{"compound": "gas-phase dissociation Ir(C5Me5)(C2H4) → Ir(C5Me5) + C2H4", "method": "PBE0-D3(BJ)//ωB97X-D3(BJ)", "remark": "not checked against measurements; a ground state's spin is unsure", "BDE at 0 K [eV]": 3.08}
{"compound": "the gas-phase dissociation Pd(allyl)H → Pd(allyl) + H", "method": "r2SCAN-D4//ωB97X-D3(BJ)", "remark": "not checked against measurements", "BDE at 0 K [eV]": 2.86}
{"compound": "the gas-phase dissociation InMe2(NSi2H6) → InMe2 + NSi2H6", "method": "B2GP-PLYP-D3(BJ)//ωB97X-D3(BJ)", "remark": "not checked against measurements", "BDE at 0 K [eV]": 3.82}
{"compound": "the gas-phase dissociation Si(vinyl)Cl3 → SiCl3 + C2H3", "method": "r2SCAN-D4//ωB97X-D3(BJ)", "remark": "not checked against measurements", "BDE at 0 K [eV]": 3.94}
{"compound": "InH2 + PH3 dissociation channel of the isolated InH2(PH3) molecule", "method": "CCSD(T)//ωB97X-D3(BJ)", "remark": "not checked against measurements", "BDE at 0 K [eV]": 0.32}
{"compound": "gas-phase dissociation SnH3(SMe) → SnH2(SMe) + H", "method": "PBE0-D3(BJ)//ωB97X-D3(BJ)", "remark": "not checked against measurements", "BDE at 0 K [eV]": 2.95}
{"compound": "gas-phase dissociation SeH(iPr) → Se(iPr) + H", "method": "r2SCAN-D4//ωB97X-D3(BJ)", "remark": "not checked against measurements", "BDE at 0 K [eV]": 3.17}
{"compound": "the gas-phase dissociation Me2O → OCH3 + CH3", "system": "parent molecule: dimethyl ether", "method": "CCSD(T)//ωB97X-D3(BJ)", "remark": "not checked against measurements", "BDE at 0 K [eV]": 3.53}
{"compound": "the gas-phase dissociation SnMe3(NMe2) → SnMe3 + NMe2", "method": "ωB97M-V//ωB97X-D3(BJ)", "remark": "not checked against measurements", "BDE at 0 K [eV]": 2.71}
{"compound": "AlCl2 + NC4H8 dissociation channel of the isolated AlCl2(NC4H8) molecule", "system": "ligand: pyrrolidino", "method": "PBE0-D3(BJ)//ωB97X-D3(BJ)", "remark": "not checked against measurements", "BDE at 0 K [eV]": 3.72}
{"compound": "CF2CN + CF3 dissociation channel of the isolated C2F5CN molecule", "system": "parent molecule: pentafluoropropionitrile", "method": "B2GP-PLYP-D3(BJ)//ωB97X-D3(BJ)", "remark": "not checked against measurements", "BDE at 0 K [eV]": 3.63}
{"compound": "unimolecular decomposition of NiF(OH)(g) to Ni(OH)(g) and F(g)", "method": "CCSD(T)//ωB97X-D3(BJ)", "remark": "not checked against measurements; spin-contaminated", "BDE at 0 K [eV]": 5.25}
{"compound": "unimolecular decomposition of Si2HCl5(g) to SiHCl2SiCl2(g) and Cl(g)", "system": "parent molecule: pentachlorodisilane", "method": "PBE0-D3(BJ)//ωB97X-D3(BJ)", "remark": "not checked against measurements", "BDE at 0 K [eV]": 4.48}
{"compound": "gas-phase dissociation Si(OMe)3(O2CH) → Si(OMe)3 + O2CH", "method": "B2GP-PLYP-D3(BJ)//ωB97X-D3(BJ)", "remark": "not checked against measurements", "BDE at 0 K [eV]": 5.63}
{"compound": "gas-phase dissociation ZrMeCl2 → ZrCl2 + CH3", "method": "B2GP-PLYP-D3(BJ)//ωB97X-D3(BJ)", "remark": "not checked against measurements", "BDE at 0 K [eV]": 3.12}
{"compound": "gas-phase dissociation SnH(OMe)3 → SnH(OMe)2 + OCH3", "method": "ωB97M-V//ωB97X-D3(BJ)", "remark": "not checked against measurements", "BDE at 0 K [eV]": 3.22}
{"compound": "unimolecular decomposition of WH2(g) to WH(g) and H(g)", "method": "r2SCAN-D4//ωB97X-D3(BJ)", "remark": "not checked against measurements", "BDE at 0 K [eV]": 2.84}
{"compound": "unimolecular decomposition of WF2Cl(g) to WF2(g) and Cl(g)", "method": "CCSD(T)//ωB97X-D3(BJ)", "remark": "not checked against measurements; a ground state's spin is unsure", "BDE at 0 K [eV]": 3.89}
{"compound": "gas-phase dissociation Ti(OMe)4(OH2) → Ti(OMe)4 + H2O", "method": "ωB97M-V//ωB97X-D3(BJ)", "remark": "not checked against measurements", "BDE at 0 K [eV]": 0.34}
{"compound": "unimolecular decomposition of C2H5(g) to CH3CH(g) and H(g)", "system": "parent molecule: ethyl radical", "method": "B2GP-PLYP-D3(BJ)//ωB97X-D3(BJ)", "remark": "not checked against measurements; a ground state's spin is unsure", "BDE at 0 K [eV]": 4.53}
{"compound": "gas-phase dissociation SeCl(NMe2) → Se(NMe2) + Cl", "method": "ωB97M-V//ωB97X-D3(BJ)", "remark": "not checked against measurements", "BDE at 0 K [eV]": 2.56}
{"compound": "the gas-phase dissociation GeF(OH) → GeF + OH", "method": "B2GP-PLYP-D3(BJ)//ωB97X-D3(BJ)", "remark": "not checked against measurements", "BDE at 0 K [eV]": 4.62}
{"compound": "gas-phase dissociation InH2(NMe2) → InH2 + NMe2", "method": "PBE0-D3(BJ)//ωB97X-D3(BJ)", "remark": "not checked against measurements", "BDE at 0 K [eV]": 2.56}
{"compound": "unimolecular decomposition of HfCl3(NCO)(g) to HfCl2(NCO)(g) and Cl(g)", "method": "ωB97M-V//ωB97X-D3(BJ)", "remark": "not checked against measurements", "BDE at 0 K [eV]": 5.28}
{"compound": "SnO + OH dissociation channel of the isolated SnO(OH) molecule", "method": "PBE0-D3(BJ)//ωB97X-D3(BJ)", "remark": "not checked against measurements", "BDE at 0 K [eV]": 2.00}
{"compound": "gas-phase dissociation Mg(OMe)2 → Mg(OMe) + OCH3", "method": "B2GP-PLYP-D3(BJ)//ωB97X-D3(BJ)", "remark": "not checked against measurements", "BDE at 0 K [eV]": 4.04}
{"compound": "gas-phase dissociation MoCp2F → MoCp2 + F", "method": "B2GP-PLYP-D3(BJ)//ωB97X-D3(BJ)", "remark": "not checked against measurements", "BDE at 0 K [eV]": 4.52}
{"compound": "unimolecular decomposition of ZrCl3(OCH2CF3)(g) to ZrCl2(OCH2CF3)(g) and Cl(g)", "method": "r2SCAN-D4//ωB97X-D3(BJ)", "remark": "not checked against measurements", "BDE at 0 K [eV]": 5.00}
{"compound": "unimolecular decomposition of MoO2(NH2)2(g) to MoO(NH2)2(g) and O(g)", "method": "ωB97M-V//ωB97X-D3(BJ)", "remark": "not checked against measurements; a ground state's spin is unsure", "BDE at 0 K [eV]": 6.45}
{"compound": "Sn(NH2)3 + NH2 dissociation channel of the isolated Sn(NH2)4 molecule", "method": "CCSD(T)//ωB97X-D3(BJ)", "remark": "not checked against measurements", "BDE at 0 K [eV]": 3.21}
{"compound": "gas-phase dissociation SnH3(OSiMe3) → SnH3 + OSiMe3", "method": "B2GP-PLYP-D3(BJ)//ωB97X-D3(BJ)", "remark": "not checked against measurements", "BDE at 0 K [eV]": 4.17}
{"compound": "gas-phase dissociation LaH(vinyl)2 → LaH(vinyl) + C2H3", "method": "B2GP-PLYP-D3(BJ)//ωB97X-D3(BJ)", "remark": "not checked against measurements", "BDE at 0 K [eV]": 3.40}